With ωB97X-D3(BJ), we obtain for the metathesis reaction CoCl2 + AlH(CH3)2 → CoHCl + Al(CH3)2Cl in the gas phase a d(Co-Cl) for the reacting bond of reactant 1 of 2.09 Å, a Mayer bond index for the Co-Cl bond that reacts in the first reactant of 1.13, a Hirshfeld charge of Co in the first reactant of 0.44 e, an Al–H bond length (reacting bond, second reactant) of 1.59 Å, a Mayer bond order of the second reactant's reacting aluminum–hydrogen bond of 0.94 and a Hirshfeld partial charge on the Al atom of the second reactant of 0.55 e.
With ωB97X-D3(BJ), we obtain for the product complex of the gas-phase ligand exchange Co(tmeda)Cl2 + Al(CH3)3 → Co(tmeda)(CH3)Cl + Al(CH3)2Cl (quartet; tmeda: tetramethylethylenediamine) a scissile Co–Cl bond distance of 2.98 Å, a MBO of the Co–Cl bond that breaks in the reaction of 0.15, a scissile Al–C bond distance of 4.14 Å, a MBO of the Al–C bond that breaks in the reaction of 0.00, a Co-C bond distance (bond that forms during the reaction) of 1.99 Å and a Mayer bond order for the cobalt–carbon bond established in the course of the reaction of 1.03.